DFT results

## trigonal GeMoSi (P3$_{2}$12), (0001) plane strained biaxially by +1.5%
DFT (PBEsol) results
lowest optical-branch frequency at the BZ center (negative for an imaginary mode): 145.4 cm⁻¹

## trigonal C$_{4}$Si$_{2}$VW (P3m1)
r2SCAN meta-GGA results
lowest optical-branch frequency at the BZ center (negative for an imaginary mode): 96.11 cm⁻¹

## orthorhombic NiRhY (Imma)
DFT (PBEsol) results
lowest optical-branch frequency at the BZ center (negative for an imaginary mode): 99.33 cm⁻¹
electron-phonon coupling strength λ: 0.352
electron mean free path (EMFP) at room temperature: 4.606 nm

## hexagonal BrHIY (P6$_{3}$mc), uniaxial strain ε = +1% along [0001]
r2SCAN+D3(BJ) results
lowest optical-branch frequency at the BZ center (negative for an imaginary mode): 14.98 cm⁻¹

## hexagonal CuIn$_{2}$IrMg$_{4}$ (P-6m2)
MACE-MPA-0 (machine-learned potential) results
lowest optical-branch frequency at the BZ center (negative for an imaginary mode): 53.22 cm⁻¹

## Li3BN2 (P42/mnm)
DFT-LDA results
lowest optical-branch frequency at the BZ center (negative for an imaginary mode): 96.81 cm⁻¹

## monoclinic PbPtS$_{2}$Se (C2/m), in the PtGeS$_{2}$Se lattice
r2SCAN+rVV10 results
remark: doubtful: a control may not isolate what it is meant to, or may not be quite as described
lowest optical-branch frequency at the BZ center (negative for an imaginary mode): 18.02 cm⁻¹

## hexagonal BeSe$_{2}$Sn (P6$_{3}$mc)
r2SCAN+rVV10 results
lowest optical-branch frequency at the BZ center (negative for an imaginary mode): 24.29 cm⁻¹

## trigonal Ag$_{2}$BaP$_{2}$Sr (P-3m1), (0001) plane strained biaxially by -3.6%, remaining dimensions unchanged
N12 results
lowest optical-branch frequency at the BZ center (negative for an imaginary mode): 91.68 cm⁻¹

## rhombohedral BaLaNO (R3m), (10-10) plane strained biaxially by +1%
DFT (PBEsol) results
lowest optical-branch frequency at the BZ center (negative for an imaginary mode): 51.43 cm⁻¹

## monoclinic Ag$_{3}$GaIn$_{2}$O$_{6}$ (C2/m)
DFT (PBEsol) results
lowest optical-branch frequency at the BZ center (negative for an imaginary mode): 56.59 cm⁻¹

## tetragonal InTi$_{2}$Zn (P4/mmm)
r2SCAN meta-GGA results
lowest optical-branch frequency at the BZ center (negative for an imaginary mode): 143.5 cm⁻¹